Crystal & Case & Theory & Remark & Result \\
\hline
amorphous SiO$_{2}$ dried to 1.4 free OH per nm², with strained Si atoms exposed & reaction MoO2Cl2 → MoO2Cl2* (in which the surface's O-Si bond parts) at a full inhibitor layer of aniline (bound by aniline → C6H6N* + H*; 1.4 per nm²), less one molecule per cell,, 1.45 nm² cell, gas at 10 Pa & transition-state theory on optB88-vdW//r²SCAN+rVV10 & not checked against measurements; an unconfirmed saddle; one patch of a glass that a learned potential made; the slab has a lower form; with estimated vibrations & Arrhenius activation energy of the reaction from the adsorbed state (400 °C) 0.38 eV; log10 of the rate constant of the reaction from the adsorbed state in s⁻¹ (400 °C) 10.4; log10 of the reverse rate constant in s⁻¹ (400 °C) 2.4; log10 of the forward rate per site in s⁻¹, ignoring the reverse reaction (400 °C) 3.0 \\
amorphous Al2O3 with 7.2 OH per nm² & reaction [C2H5O]* + Mo(CO)6 → [C2H5O]Mo(CO)5* + CO at a full inhibitor layer of ethanol (bound by EtOH + OH* → C2H5O* + H2O; 5.4 per nm²), less one molecule per cell,, 1.11 nm² cell, gas at 10 Pa & transition-state theory on rev-vdW-DF2//r²SCAN+rVV10 & not checked against measurements; one patch of a glass that a learned potential made; the slab has a lower form; with estimated vibrations & Arrhenius activation energy of the reaction from the adsorbed state (250 °C) 1.94 eV; log10 of the rate constant of the reaction from the adsorbed state in s⁻¹ (250 °C) -5.6; log10 of the reverse rate constant in s⁻¹ (250 °C) 6.7; log10 of the reaction probability per collision (250 °C) -17.7 \\
bare Ru(0001) & reaction C6H6N* + H2 → aniline + H* at a full inhibitor layer of aniline (bound by aniline → C6H6N* + ½ H2; 1.9 per nm²), 1.57 nm² cell, gas at 10 Pa & transition-state theory on rev-vdW-DF2//r²SCAN+rVV10 & r2SCAN+rVV10 missed its lab check on layers' densities and losses & Arrhenius activation energy of the reaction from the adsorbed state (250 °C) 0.27 eV; log10 of the rate constant of the reaction from the adsorbed state in s⁻¹ (250 °C) 9.9; log10 of the reverse rate constant in s⁻¹ (250 °C) 6.8; Arrhenius activation energy of desorption of the gaseous product (250 °C) 2.40 eV; log10 of the rate constant of desorption of the gaseous product in s⁻¹ (250 °C) -4.2; log10 of the reaction probability per collision (250 °C) -13.0 \\
β-Si$_{3}$N$_{4}$(0001) surface with OH and NH densities of 6.0 and 6.0 nm⁻², respectively & reaction O-H* + Ru(cymene)(chd) → O-Ru(cymene)(chd·H)* (Ru(cymene)(chd) = (1,3-cyclohexadiene)(p-cymene)ruthenium), 1.50 nm² cell, gas at 10 Pa & transition-state theory on ωB97M-V//r²SCAN+rVV10 & r2SCAN+rVV10 missed its lab check on sticking probabilities; a lower path may exist; the slab has a lower form & Arrhenius activation energy of the reaction from the adsorbed state (250 °C) 1.70 eV; log10 of the rate constant of the reaction from the adsorbed state in s⁻¹ (250 °C) -3.3; log10 of the reverse rate constant in s⁻¹ (250 °C) 3.7; log10 of the forward rate per site in s⁻¹, ignoring the reverse reaction (250 °C) -9.1 \\
bare Cu(111) surface & reaction Hf(NMe2)4 → C8H23HfN4* + H* (by C-H scission; Hf(NMe2)4 = tetrakis(dimethylamido)hafnium) at a full inhibitor layer of methanethiol (bound by MeSH → CH3S* + ½ H2; 6.1 per nm²), 1.48 nm² cell, gas at 10 Pa & transition-state theory on rev-vdW-DF2//r²SCAN+rVV10 & not checked against measurements; an unconfirmed saddle; the inhibitors move aside, over an unknown barrier; with estimated vibrations & Arrhenius activation energy of the reaction from the adsorbed state (250 °C) 1.95 eV; log10 of the rate constant of the reaction from the adsorbed state in s⁻¹ (250 °C) -8.9; log10 of the reaction probability per collision (250 °C) -23.3 \\
bare W(110) & reaction pyridine → C5H4N* + H* (by C-H scission), 1.13 nm² cell, gas at 10 Pa & transition-state theory on rev-vdW-DF2//r²SCAN+rVV10 & this method missed its lab check on sticking probabilities & Arrhenius activation energy of the reaction from the adsorbed state (250 °C) 0.61 eV; log10 of the rate constant of the reaction from the adsorbed state in s⁻¹ (250 °C) 7.6; log10 of the reverse rate constant in s⁻¹ (250 °C) 4.6; log10 of the reaction probability per collision (250 °C) 0.0 \\
clean (100) surface of TiN & reaction MoCl5 → MoCl4* + Cl* at a full inhibitor layer of 1-hexyne (bound by BuCCH → C6H9* + ½ H2; 5.6 per nm²), 1.78 nm² cell, gas at 10 Pa & transition-state theory on rev-vdW-DF2//r²SCAN+rVV10 & not checked against measurements; from a constrained structure, not a true saddle; the adsorbed precursor is ionized, so this holds only at about one per cell; the inhibitors move aside, over an unknown barrier; the rate leaves out the wait in a deeper state, so may be far too fast; the top may be a constrained point on the way into the layer; with estimated vibrations & Arrhenius activation energy of the reaction from the adsorbed state (400 °C) 1.25 eV; log10 of the rate constant of the reaction from the adsorbed state in s⁻¹ (400 °C) 2.8 \\
amorphous HfO$_{2}$ with 6.7×10¹⁴ OH/cm² & reaction O-H* + Hf(NEtMe)4 → O-Hf(NEtMe)3* + HNEtMe (Hf(NEtMe)4 = tetrakis(ethylmethylamido)hafnium) at a full inhibitor layer of (dimethylamino)trimethylsilane (bound by SiMe3(NMe2) + H* → SiC3H9* + C2H7N; 2.5 per nm²), less one molecule per cell,, 1.19 nm² cell, gas at 10 Pa & transition-state theory on HSE06-D3(BJ)//r²SCAN+rVV10 & not checked against measurements; crowded by its periodic images; one patch of a glass that a learned potential made; the top may be a constrained point on the way into the layer; with estimated vibrations & Arrhenius activation energy of the reaction from the adsorbed state (250 °C) 0.63 eV; log10 of the rate constant of the reaction from the adsorbed state in s⁻¹ (250 °C) 2.0 \\